DFT results

formula  symmetry  functional  volume per atom [Å³/atom]
Pb2CaSrTeS3  Pm  PBEsol  27.5
Fe2YSiP  I4mm  PBEsol  13.9